First-principles data

[DFT-LDA] Cu₂SnTeS₂ (No. 9) (remark: doubtful: it includes the strain energy of another functional's geometry): formation energy referenced to the Cc phases of Cu₂SnS₃ and Cu₂SnTe₃ = 8.763 meV per atom